First-principles data

Formula  Symmetry  System  Method  Remark  Lowest zone-centre optic mode frequency (negative when imaginary) [cm^-1]
Hf2N2S  No. 194  -  GGA-PBEsol  -  53.46
Hf3ZrO8  No. 25  at a pressure of 4 GPa  MACE-MPA-0+D3(BJ) (machine-learned potential)  -  84.38
NbTi3Si2Ge2  No. 47  -  PET-OMat-S (machine-learned potential)  -  -44.08
Ca3W2O9  No. 167  -  MACE-MPA-0 (machine-learned potential)  -  -114.3
AlCu  P4/mmm  -2.25% uniaxial strain along [110], other dimensions held  PET-OMat-S (machine-learned potential)  -  214.3
CdZnO2  No. 160  -  GGA-PBEsol  -  60.95
SrCaO2  No. 166  -  DFT-LDA  -  151.1
SiGe  No. 160  biaxially strained by +0.8% in the (0001) plane  PET-MAD-S 1.6 (machine-learned potential)  -  100.7
AlBiO3  R-3  +2.4% biaxial strain in the (0001) plane  r2SCAN+D4  -  110.0
NbTi3Si4  No. 47  -  GGA-PBEsol  -  28.98
Cu3Au-type Ag3Au  -  -  MACE-MPA-0 (machine-learned potential)  -  87.21
TaFe3  Fm-3m  -  GGA-PBE  -  200.3
Zr2PdPtGeSi  No. 25  -  PET-OMat-S (machine-learned potential)  -  103.6
VS2  No. 164  biaxially strained by +3.6% in the (0001) plane  rVV10  -  114.1
MnZn3  Pm-3m  -  GGA-PBEsol  not the ground state  155.4
BaZrO3  No. 140  uniaxial [001] strain of -1.5%  SevenNet-0 (machine-learned potential)  doubtful  -49.07
LiGaTe2  No. 160  -  MACE-MPA-0 (machine-learned potential)  -  40.49
Ba2SbTaO6  No. 225  -  MACE-MPA-0 (machine-learned potential)  -  -98.35
SnPtS4  No. 164  same cell size and shape as SnPtSe4  rVV10  -  19.18
Ni3Ag3Ga2  No. 47  -  MACE-MPA-0 (machine-learned potential)  -  66.83
rhombohedral Sb  No. 166  -  PET-OMat-S (machine-learned potential)  -  115.8
Al4NPAs2  No. 8  -  GFN1-xTB (tight binding)  -  41.94
wurtzite CdSe  -  -  PET-OMAD-S (machine-learned potential)  -  31.89
TaW2Ge3Si3  No. 107  -  PET-OMat-S (machine-learned potential)  -  91.89
Sn2Zn3SSe4  No. 8  -  MACE-MPA-0 (machine-learned potential)  -  -132.3
PbSnH4  No. 129  -  rVV10  -  -749.4
corundum-type Rh2O3  -  biaxially strained by +1.6% in the (0001) plane  r²SCAN  -  199.3
tetragonal WO3  No. 130  at a pressure of 4 GPa  GGA-PBEsol  -  -53.91
rhombohedral GeTe  -  biaxially strained by +0.8% in the (11-20) plane  GGA-PBEsol  -  77.88
Ga2PSb  No. 115  -  LAK  doubtful: the result may have an error that comes from the set-up or the analysis  98.01
AlGaPN  No. 6  -  GGA-PBEsol  -  97.77
TaAs  I41md  -  r²SCAN  -  123.7